Simulation summary

Formula & Symmetry & Case & Theory & Remark & E$_{surf}$ [J/m^2] \\
\hline
CrMnCoSi & No. 216 & (110) surface, 5.9 Å film & DFT-PBEsol & doubtful & 2.7 \\